crystal & space group & system & method & result \\
\hline
Sc1.25Mn3.75Ge3 & P63/mcm & substitutionally disordered alloy & r2SCAN & mean sizes of spin moments in atomic spheres (Mn) 3.57 μB; mean sizes of spin moments in atomic spheres (Sc) 0.14 μB; mean sizes of spin moments in atomic spheres (Ge) 0.13 μB \\
LaTixY1−xO3 (x = 0.375) & Pnma & substitutionally disordered alloy & r2SCAN+U & mean sizes of spin moments in atomic spheres (Ti) 0.67 μB \\
NixZn1−xWO4 (x = 0.875) & P2/c & substitutionally disordered alloy & r2SCAN+U & mean sizes of spin moments in atomic spheres (Ni) 1.70 μB \\
YVxFe1−xO3 (x = 0.25) & Pnma & substitutionally disordered alloy & r2SCAN+U & mean sizes of spin moments in atomic spheres (Fe) 3.93 μB; mean sizes of spin moments in atomic spheres (V) 1.43 μB \\
Cu2Cd0.75Mn0.25SiS4 & Pmn21 & substitutionally disordered alloy & r2SCAN & mean sizes of spin moments in atomic spheres (Mn) 4.20 μB \\
Ge0.875Fe0.125Se2 & I-42d & random alloy & r2SCAN+rVV10 & mean sizes of spin moments in atomic spheres (Fe) 3.10 μB \\
Co2Fe0.25Zr0.75Al & Fm-3m & substitutionally disordered alloy & r2SCAN & mean sizes of spin moments in atomic spheres (Co) 0.95 μB; mean sizes of spin moments in atomic spheres (Zr) 0.20 μB; mean sizes of spin moments in atomic spheres (Fe) 2.96 μB; mean sizes of spin moments in atomic spheres (Al) 0.05 μB \\
BaCrxCo1−xP2O7 (x = 0.75) & P-1 & substitutionally disordered alloy & r2SCAN+U & mean sizes of spin moments in atomic spheres (Co) 2.60 μB; mean sizes of spin moments in atomic spheres (Cr) 3.12 μB \\
Ca4Ir0.75Pd0.25O6 & R-3c & random alloy & r2SCAN & mean sizes of spin moments in atomic spheres (Ir) 0.46 μB \\
Ca(VxAl1−x)2O4 (x = 0.125) & Pnma & substitutionally disordered alloy & r2SCAN+U & mean sizes of spin moments in atomic spheres (V) 1.50 μB \\
La2MgRh0.25Ti0.75O6 & P21/c & substitutionally disordered alloy & r2SCAN & mean sizes of spin moments in atomic spheres (Rh) 0.53 μB \\
GdxY1−xVO3 (x = 0.5) & Pnma & substitutionally disordered alloy & r2SCAN+U & mean sizes of spin moments in atomic spheres (Gd) 6.83 μB; mean sizes of spin moments in atomic spheres (V) 1.52 μB \\